Computed values

Task: estimate the PBEsol result for monoclinic AuIn₂ (space group C2/m).
Answer: ΔEf -0.09 eV/atom
Experimentally, AuIn2 (Fm-3m) has a formation enthalpy of -18 kcal/mol, or -0.26 eV/atom (298.15 K).

Task: estimate the LDA result for tetragonal TiCrN₂ (space group P4/mmm) (+2.4% biaxial strain in (110), no Poisson relaxation).
Answer: DOS within ~0.2 eV of EF 0.481 states/eV per atom, avg. Fermi velocity vF 4.375 10⁵ m/s, electron spin polarization in an energy window around EF 17.21 %, maximum site-projected spin moment 2.178 Bohr magnetons, E_strain 22.38 meV per atom and average in-plane normal stress (+ tensile, − compressive) 16.22 GPa

Task: estimate the PBEsol result for hexagonal LuS (space group P6₃mc).
Answer: ρ 6.859 g/cm³, ⟨dNN⟩ 2.551 Å, unit-cell parameter a 3.899 Å, lattice constant c 7.614 Å and shortest interatomic distance involving Lu 2.551 Å

Task: estimate the LDA result for orthorhombic ZrHfSi₂ (space group Pmmm).
Answer: DOS within ~0.2 eV of EF 0.429 states/eV per atom and avg. Fermi velocity vF 4.379 10⁵ m/s

Q: What does LDA give for TiN (constrained to the ScN lattice)?
A: The DOS within ~0.2 eV of EF is 0.505 states/eV per atom, the avg. Fermi velocity vF is 6.123 10⁵ m/s, the Hill shear modulus is 121.9 GPa, the E_VRH is 280.7 GPa, the elastic tensor component C11 is 256.1 GPa and the elastic tensor component C12 is 73.15 GPa.
In experiments on unstrained TiN (Fm-3m), the shear modulus is 173 GPa (Brillouin scattering) and the Young's modulus is 450 GPa (298 K). In experiments on unstrained TiN (cubic, Fm-3m), the C11 is 631 GPa and the C12 is 165 GPa.

Task: estimate the LDA result for hexagonal AlB₂As₃ (space group P6̄m2).
Answer: ΔEf 0.28 eV/atom

Q: What does PBEsol give for rhombohedral Al₈BC₅ (space group R3̄m) (-0.8% strain applied along the [0001] axis)?
A: The V/N is 11.8 Å^3/atom.

Task: estimate the PBEsol result for WO3 (space group Pm-3m).
Answer: Hill shear modulus 131.4 GPa, E_VRH 335.5 GPa, energy relative to the P6/mmm phase 0.62 meV per atom, isotropic Poisson ratio (VRH) 0.277 and longitudinal sound velocity vl (polycrystalline) 7.810 km/s